{"compound": "vacancy of S in free-standing monolayer MoS2 (2H) under 2% biaxial compression", "method": "r2SCAN+rVV10", "remark": "not checked against measurements", "formation energy when neutral (from α-S) [eV]": 2.61, "formation energy when neutral (Mo-rich) [eV]": 1.24, "formation energy when neutral (S-rich) [eV]": 2.61}
{"compound": "C_Se defect in freestanding single-layer 2H-WSe2 at +4% biaxial strain", "method": "rev-vdW-DF2", "remark": "not checked against measurements", "formation energy when neutral (from graphite and solid Se) [eV]": 3.04}
{"compound": "an adatom of Te on free-standing monolayer 2H-WS2", "method": "rev-vdW-DF2", "remark": "not checked against measurements", "formation energy when neutral (from solid Te) [eV]": 1.57}
{"compound": "single Zr adatom on a freestanding 1T-ZrS2 monolayer", "method": "HSE", "remark": "not checked against measurements", "formation energy when neutral (from hcp Zr) [eV]": 0.40, "formation energy when neutral (Zr-rich) [eV]": 0.40, "formation energy when neutral (S-rich) [eV]": 5.69}
{"compound": "substitutional Cr–Se vacancy complex, with Cr at the Mo site, in freestanding monolayer 2H-MoSe2", "method": "r2SCAN+rVV10", "remark": "not checked against measurements", "formation energy when neutral (from bcc Cr, bcc Mo and solid Se) [eV]": 3.56}
{"compound": "Ti_P in single-layer phosphorene without substrate", "method": "HSE", "remark": "not checked against measurements", "formation energy when neutral (from hcp Ti and black P) [eV]": -0.06, "formation energy when neutral (with P from the monolayer itself and the rest from the elements) [eV]": -0.05}
{"compound": "Se monovacancy in free-standing puckered GeSe monolayer", "method": "r2SCAN+rVV10", "remark": "not checked against measurements", "formation energy when neutral (from solid Se) [eV]": 1.94, "formation energy when neutral (Ge-rich) [eV]": 1.77, "formation energy when neutral (Se-rich) [eV]": 1.94}
{"compound": "Pt_N in free-standing monolayer h-BN", "method": "HSE", "remark": "depends on the cell's size; a hybrid suits the metal reservoir poorly; a lower bound, as the guest's own compounds aren't counted; not checked against measurements", "formation energy when neutral (B-rich, with Pt from fcc Pt) [eV]": 3.56, "formation energy when neutral (N-rich, with Pt from fcc Pt) [eV]": 6.23}
{"compound": "Ag_Sn point defect in suspended monolayer SnO", "method": "HSE", "remark": "a lower bound, as the guest's own compounds aren't counted; not checked against measurements", "formation energy when neutral (Sn-rich, with Ag from fcc Ag) [eV]": 2.74, "formation energy when neutral (O-rich, with Ag from fcc Ag) [eV]": 0.39}
{"compound": "substitutional Nb–Te vacancy complex, with Nb at the Mo site, in freestanding monolayer 2H-MoTe2", "method": "rev-vdW-DF2", "remark": "not checked against measurements", "formation energy when neutral (from bcc Nb, bcc Mo and solid Te) [eV]": 1.88}
{"compound": "Sn substituting for Hf in free-standing monolayer 1T-HfS2", "method": "HSE", "remark": "not checked against measurements", "formation energy when neutral (from α-Sn and hcp Hf) [eV]": 4.43}
{"compound": "La substituting for Pt in free-standing monolayer 1T-PtSe2", "method": "HSE", "remark": "a hybrid suits the metal reservoir poorly; not checked against measurements", "formation energy when neutral (from double-hcp La and fcc Pt) [eV]": -2.28}
{"compound": "C_S in free-standing puckered monolayer SnS", "method": "rev-vdW-DF2", "remark": "a lower bound, as the guest's own compounds aren't counted; not checked against measurements", "formation energy when neutral (Sn-rich, with C from graphite) [eV]": 3.71, "formation energy when neutral (S-rich, with C from graphite) [eV]": 4.54}